First-principles data

Calculations on Sr2TiN2Br2 (space group I4/mmm) with GW (G₀W₀@PBE) yield a theoretical minimum direct band gap of 1.289 eV.
Calculations on Mo1 O6 Pb1 Sn1 (space group P312) with r²SCAN yield a theoretical minimum direct band gap of 1.081 eV.